{"formula": "low-density amorphous InGaZnO4 (5.53 g/cm³)", "case": "Ga atom (bonded to 5 O; 3.85 Å from the defect) at an O vacancy holding one H (charge -1; as H on metal; the missing O was bonded to 1 In, 1 Ga and 2 Zn; nearest metals Zn at 1.9 Å, Ga at 1.9 Å, In at 2.3 Å, Zn at 2.4 Å and Ga at 3.5 Å)", "xc": "r2SCAN meta-GGA", "remark": "not checked against measurements; a learned potential made the glass; it may ionize in a larger cell; metals trap two of the electrons, and in HSE06 such forms are almost never as stable as charge +1; without the cell's charged background, about 0.2 eV higher per unit of positive charge; with the core hole its sign may differ", "initial-state Ga 1s binding-energy shift (relative to its element's mean in the defect-free film) [eV]": -0.19, "initial-state Ga 1s binding-energy shift (relative to the same atom without the defect) [eV]": -0.09}